Calculated properties

Crystal & Space group & Case & Theory & Result \\
\hline
TiF & - & O substituting for F in a sheet, 1 in 18 & r2SCAN+SOC & DOS within ~0.4 eV of E$_{F}$ 0.191 states/eV per atom \\
Rh2ZnSn4 & R-3m & Ag substituting for Zn, 1 in 4 & AM05 & DOS within ~0.4 eV of E$_{F}$ 0.431 states/eV per atom \\
Hf$_{3}$TiC$_{2}$N$_{2}$ & #123 & neutral C-on-N antisite defect, 32-atom cell & r²SCAN & DOS within ~0.4 eV of E$_{F}$ 0.236 states/eV per atom \\
Nb$_{6}$CN$_{5}$ & #187 & P substitutional on N (site 2 of 3), 1 in 20 & PBEsol & DOS within ~0.4 eV of E$_{F}$ 0.298 states/eV per atom \\
Sr8Pd5Au & I-4 & Ag substituting for Pd (site 1 of 2), 20% Ag & LDA & DOS within ~0.4 eV of E$_{F}$ 0.485 states/eV per atom \\
Sc$_{4}$Pt$_{2}$AgCu & #166 & neutral Ag-on-Cu antisite defect, 32-atom cell & BEEF-vdW & DOS within ~0.4 eV of E$_{F}$ 0.758 states/eV per atom \\
La$_{2}$Ir$_{3}$PtSn$_{4}$ & #115 & neutral La vacancy, 30-atom cell & BEEF-vdW & DOS within ~0.4 eV of E$_{F}$ 0.685 states/eV per atom \\
Mg$_{2}$YGa$_{4}$ & #15 & - & BEEF-vdW & DOS within ~0.4 eV of E$_{F}$ 0.419 states/eV per atom \\
antiperovskite MgCo$_{3}$C & - & - & HSE06 & DOS within ~0.4 eV of E$_{F}$ 0.495 states/eV per atom; spin polarisation near the Fermi level -74.65 %; maximum local spin moment 1.886 Bohr magnetons \\
HfMn$_{2}$Pt$_{9}$ & #123 & neutral Pt vacancy (site 2 of 4), 24-atom cell & mBEEF & DOS within ~0.4 eV of E$_{F}$ 0.650 states/eV per atom; spin polarisation near the Fermi level 19.16 %; net spin magnetization integrated over the cell 17.34 Bohr magnetons; maximum local spin moment 4.195 Bohr magnetons \\
V$_{5}$P$_{3}$N & #193 & neutral O interstitial, 36-atom cell & r2SCAN+rVV10 & DOS within ~0.4 eV of E$_{F}$ 0.771 states/eV per atom \\
InSb (indium antimonide) & #63 & - & SOGGA & DOS within ~0.4 eV of E$_{F}$ 0.417 states/eV per atom \\
Ta$_{5}$B$_{2}$Ge & #69 & - & HSE06 & DOS within ~0.4 eV of E$_{F}$ 0.250 states/eV per atom \\
SrMg$_{4}$Pd$_{2}$ & #136 & neutral Mg vacancy, 28-atom cell & HSE06 & DOS within ~0.4 eV of E$_{F}$ 0.376 states/eV per atom \\
SrScPt$_{2}$In & #119 & neutral C interstitial, 25-atom cell & MVS & DOS within ~0.4 eV of E$_{F}$ 0.518 states/eV per atom \\
ZrIrIn5 & P4/mmm & neutral Zr interstitial, 28-atom cell & HSE06 & DOS within ~0.4 eV of E$_{F}$ 0.358 states/eV per atom \\